Simulation summary

Within r2SCAN+rVV10, a C atom (in C12H10Co2O6; bonded to O and Co; one of 5 alike) of reacted dicobalt hexacarbonyl tert-butylacetylene (rearranged) on hydroxylated monoclinic ZrO₂(1̄11) surface (4.5 bridging OH/nm²) (coverage 0.75 per nm²) (remark: other products may be lower) is found to have a d(C–O) of 1.15 Å, a d(C–Co) of 1.76 Å and a height relative to the topmost heavy atom of the surface before adsorption of 2.0 Å.